Simulation summary

- RuMg₂H₆ (space group #225): DFT (r2SCAN) density 3.59 g/cm³, energy above competing phases -94 meV/atom, cohesive energy 3.04 eV/atom
- PdNiLu₂ (space group #225): DFT (PBEsol) logarithmic mean energy of the phonons that couple 10.4 meV, product of λ and the phonons' mean square energy 37 meV²
- Pd₂K₅As₂ (space group #63): DFT (r2SCAN) magnetic moment 0.00 μB per atom
- palladium bromide (PdBr₂) (space group #14), gap: HSE06, wavelength: 589, thickness: 500: r2SCAN with independent particles and HSE06's gap, where absorption reaches 1 per μm (remark: by direct transitions alone, 0.05 eV above the indirect gap) photon energy at which absorption reaches 1 per μm 2.09 eV
- SnSiO4 (space group I41/amd): DFT (r2SCAN) density 5.52 g/cm³, energy above competing phases 147 meV/atom, cohesive energy 5.51 eV/atom
- PdNa₃₂O₁₅ (space group #123): DFT (r2SCAN) volume 14.5 Å³ per atom
- NaK₂SbSe₄ (space group #121): DD-r2SCANH with spin-orbit coupling theoretical band gap 2.87 eV
- CdSrBaSb₂ (space group #36): hybrid DFT (HSE06) theoretical least direct gap 1.16 eV, density 5.40 g/cm³, energy above competing phases -24 meV/atom
- PdBaSi₃ (space group #107): DFT (r2SCAN) spread of the superconducting gap over the Fermi surface in r2SCAN 42 %, coherence length without defects in r2SCAN 181 nm, London penetration depth without defects in r2SCAN 50 nm, product of λ and the phonons' mean square energy in r2SCAN 342 meV², logarithmic mean energy of the phonons that couple in r2SCAN 19.2 meV
- Bi₂IrRhZr₂ (space group #115): hybrid DFT (HSE06) theoretical band gap 1.38 eV
- NbO2F (space group P3m1): r2SCAN, of the electrons alone refractive index 1.954, birefringence 0.434
- Sc₃BC₂ (space group #123): DFT (r2SCAN) formation energy -0.55 eV per atom
- cubic copper diselenide: anisotropic Eliashberg theory in PBEsol superconducting temperature by anisotropic Eliashberg theory 3.2 K; vs experiment: superconducting temperature = 2.4 K (pyrite, synthesized under high pressure)
- InAuDy (space group #189): DFT (r2SCAN) density 11.58 g/cm³, energy above competing phases -58 meV/atom, states at Fermi level 0.37 per eV per atom
- ZnCuZrSc (space group #216): DFT (r2SCAN) density 6.18 g/cm³, energy above competing phases 54 meV/atom, cohesive energy 4.01 eV/atom, states at Fermi level 0.70 per eV per atom
- RbInClF3 (space group Cmcm): r2SCAN with independent particles and HSE06's gap electronic permittivity by independent particles 2.32, Abbe number 52.3, spread of the onset of absorption between polarisations 0.62 eV, absorption coefficient at 589 nm 0.00 per μm